Calculated properties

Ca₄Ni₄OF₂₃ (P1) by HSE06 → theoretical largest eigenvalue gap in the neighborhood of the Fermi level 3.133 eV, theoretical E_LUMO − E_HOMO 3.133 eV, highest spin moment of any atom 0.933 Bohr magnetons
SrIr₂In₂ (I4/mmm), point defect Cd_In, 1/10 substitution by r²SCAN → a-axis lattice constant 4.491 Å, c-axis length 11.12 Å, average distance from the impurity site to the 4 nearest atoms 2.784 Å, ΔV_atom/V_atom -0.133 %
L10 AuCu (P4/mmm), point defect Ga_Cu, 1/16 substitution by BEEF-vdW (remark: doubtful: it includes the strain energy of another functional's geometry) → substitution energy -0.23 eV
tetragonal BaWO₄, point defect Bi_W, 1/4 substitution by r2SCAN+rVV10 → total magnetic moment per cell 1 Bohr magnetons, highest spin moment of any atom 0.260 Bohr magnetons
Mg₄Zr₄ZnCd (Cmmm) by MACE-MPA-0 (machine-learned potential) → E_f -0.05 eV per atom
Co8N (Fm-3m), (111) surface, 4.1 Å film by HSE06 → theoretical E_g 0.00 eV
TaMo₆ (R3̄), point defect Zr_Ta, 1/5 substitution by HSE06 → substitution energy 0.75 eV
TiVAs (P4/nmm), (1 0 1) face, t_film = 9.5 Å by LDA → work function Φ 3.40 eV
Au3Ag2In2 (C2/m) by r²SCAN → density of states within about 0.2 eV of the Fermi energy 0.259 states/eV per atom
InGaAl2Sb4 (P-42m), neutral Sb vacancy, 32-atom cell by HISS → density of states within about 0.4 eV of the Fermi energy 0.318 states/eV per atom
Au₃Cu₇ (C2/m) by r²SCAN → E_f -0.04 eV per atom
CaZn (R3̄m) by LDA → theoretical E_g 0.00 eV
Hf3Zr3TiN7 (I4mm) by r²SCAN → a-axis lattice constant 3.196 Å, c-axis length 31.65 Å
φ-Mn₃Al₁₀, point defect Fe_Mn, 1/6 substitution by GGA-PBEsol → substitution energy -0.25 eV
CdZn₃Se₂Te₂ (P3m1), (112̄0) face, t_film = 8.4 Å by HSE06 → E_vac − E_VBM 6.00 eV
AgCu₂BiF₈ (I422), point defect Ag_Cu⁰, 24-atom supercell, elemental reference states by SevenNet-0 (machine-learned potential) → formation energy E_f 1.10 eV
NiAs-type TiSe, point defect Ag_Ti, 1/18 substitution by r²SCAN → a-axis lattice constant 3.495 Å, c-axis length 6.658 Å, average distance from the impurity site to the 6 nearest atoms 2.698 Å, ΔV_atom/V_atom 2.623 %
WIr₂Ga, (110)-oriented film, thickness ~10 Å, Sn replacing the outermost Ga atoms by HSE06 → work function Φ 4.49 eV
Y₂IrSi (Amm2), (0 1 0) face, t_film = 10.3 Å by r2SCAN+D3(BJ)-ATM+SOC → density of states within about 0.2 eV of the Fermi energy 0.765 states/eV per atom
PtAg5 (P-6m2), Cu substituting for Ag (site 2 of 3), 1 in 20 by r²SCAN → substitution energy 0.36 eV
LaRhSn₃ (I4mm) by r²SCAN → a-axis lattice constant 4.784 Å, c-axis length 10.96 Å, crystal density 7.916 g/cm3, ⟨d_NN⟩ 2.744 Å, shortest interatomic distance 2.533 Å
Ge₂Te₃ (R3̄m), (112̄0) face, t_film = 10.1 Å by r²SCAN → surface formation energy 0.25 J m⁻²
Rh8Co (I4/mmm) by GGA-PBEsol (remark: not the ground state) → C13 199.5 GPa, C33 438.2 GPa, C44 202.2 GPa, highest spin moment of any atom 1.185 Bohr magnetons, Voigt-Reuss-Hill Poisson ratio ν_VRH 0.255, v_L (polycrystal) 6.364 km s⁻¹
RbKAg₂Te₂ (P3̄m1), (112̄0) face, t_film = 7.1 Å by HSE06 → theoretical minimum vertical band gap 2.254 eV